Compound	System	Theory	Remark	Result
gaseous CH3NCCH3	-	ωB97M-V//ωB97X-D3(BJ)	not checked against measurements	first adiabatic ionization energy 5.55 eV
gaseous HCS	name: thioformyl radical	r2SCAN-D4//ωB97X-D3(BJ)	-	first adiabatic ionization energy 7.84 eV
gaseous NbO2	name: niobium dioxide	r2SCAN-D4//ωB97X-D3(BJ)	-	first adiabatic ionization energy 7.89 eV
gaseous MoO2Cl(NEtMe)	name: chloro(ethylmethylamido)dioxomolybdenum	PBE0-D3(BJ)//ωB97X-D3(BJ)	not checked against measurements; the ion is at best metastable	first adiabatic ionization energy 8.81 eV
gaseous ZnCl2(AsH3)	name: (arsine)dichlorozinc	CCSD(T)//ωB97X-D3(BJ)	not checked against measurements; DFT may falsely share the charge between the ion's pieces	IP_ad (cation is a complex of weakly interacting fragments) 9.49 eV
gaseous CFBr	name: bromofluoromethylene	r2SCAN-D4//ωB97X-D3(BJ)	-	first adiabatic ionization energy 9.59 eV
gaseous WClBr2	name: dibromochlorotungsten	PBE0-D3(BJ)//ωB97X-D3(BJ)	not checked against measurements; a ground state's spin is unsure	first adiabatic ionization energy 8.03 eV
gaseous AsH	name: arsenic monohydride	B2GP-PLYP-D3(BJ)//ωB97X-D3(BJ)	-	first adiabatic ionization energy 9.49 eV